Computed values

HSE12 run on Ni6SnGeSe8 (Imm2) (remark: doubtful: it includes the strain energy of another functional's geometry) finished: enthalpy of mixing ΔH_mix from the Amm2 end members Ni3GeSe4 and Ni3SnSe4 = 1.023 meV per atom